DFT results

- ordered W<sub>0.5</sub>Mo<sub>0.5</sub>O<sub>3</sub> in No. 129, 33% unlike-species pairs, P4/nmm ordering: r²SCAN energy measured from that of the P4/nmm ordering with an unlike-pair fraction of 100% -1.126 meV per atom